We ran r2SCAN+rVV10 on Cd3(OH)6·2H2O in #10 and found that its crystal density is 4.08 g/cm³ and its E_coh is 3.52 eV atom⁻¹.
We ran DD-RSH-CAM with spin-orbit coupling on defect chalcopyrite Al2ZnSe4 and found that its theoretical Eg^dir − Eg (DD-RSH-CAM) is 0.00 eV.
We ran r2SCAN on SnSe doped to 10^18.65 cm⁻³ with sodium and grown at 540 °C with the anion chemical potential a fraction 1 of the way from the anion-poor to the anion-rich limit (remark: in holes, at the solubility limit) and found that its log10 doping limit (cm⁻³) is 20.45.
We ran PBEsol on HfO2: monoclinic HfO2 with 2 Al and 2 H added, and 2 Hf and 1 O removed, in charge state +2, structure 2c1fae and found that its energy relative to the initial configuration is 0.03 eV.
When RaBeSe2 in C2/c is calculated with DFT-HSE06, the theoretical min. direct gap is 3.47 eV.
We ran r2SCAN+rVV10 on PbLi2Cl6 in #148 and found that its crystal density is 3.50 g/cm³, its energy above the convex hull of competing phases is 21 meV/atom and its E_coh is 3.04 eV atom⁻¹.
When MAX-phase GaMo2C is calculated with DFT-r2SCAN, the crystal density is 8.58 g/cm³, the energy above the convex hull of competing phases is 46 meV/atom, the E_coh is 5.55 eV atom⁻¹ and the N(EF) is 0.54 per eV per atom. Experimentally, GaMo2C (P63/mmc) has a density of 8.79 g/cm³ (theoretical density from lattice parameters).
When rhombohedral CsGeCl3 in R3m is calculated with r2SCAN+rVV10, the V/N is 30.8 Å^3/atom.
We ran r2SCAN+rVV10 on KGaBr4 in P212121 and found that its formation energy from the elements is -1.35 eV atom⁻¹.
We ran DFT-r2SCAN on TaCoAs in Pnma and found that its V/N is 13.8 Å^3/atom.
We ran DFT-r2SCAN on GaNiCoGe in #4 and found that its V/N is 12.1 Å^3/atom.
When BiY2O4I in #123 is calculated with DFT-HSE06, the theoretical band gap Eg is 2.27 eV.